V_O + 2H defect complex in low-density amorphous InGaZnO4 (4.75 g cm⁻³) (average over sites) was studied in hybrid DFT (HSE06) (remark: a learned potential made the glass; not checked against measurements; the RPA puts such levels lower in energy), where its charge-state transition level (0/+2) under the CBM equals -0.12 eV and its trap depth below EC of the (+2/0) level, after any downhill migration hop in each charge state equals -0.10 eV.